1. BiSbS<sub>3</sub>, nanosheet: GGA-PBE ionization energy 6.00 eV
2. Mg2Sb2O7 (C2/m): GGA-PBEsol harmonic mean of the directional hole effective masses 4.091 m0
3. Hf<sub>5</sub>SiN<sub>8</sub> (R-3m): mBJ theoretical energy band gap 2.19 eV
4. ordered WS<sub>0.5</sub>Te<sub>1.5</sub> (P-3m1): rev-vdW-DF2 enthalpy of formation -0.22 eV per atom
5. Cd<sub>2</sub>BaP<sub>2</sub> (P-3m1), (11-20) in-plane biaxial strain of +1%: WC m<sub>e</sub>* 0.06 m0
6. GeSi<sub>2</sub>N<sub>4</sub> (Pm), (100) in-plane biaxial strain of -3%: RPBE (remark: doubtful) harmonic mean of the directional hole effective masses 8.899 m0
7. SnHfS<sub>2</sub>Se<sub>2</sub> (P3m1): GLLB-SC theoretical energy band gap 1.34 eV
8. GaSbSeTe<sub>2</sub>, nanosheet: r²SCAN (remark: doubtful) ionization energy 5.40 eV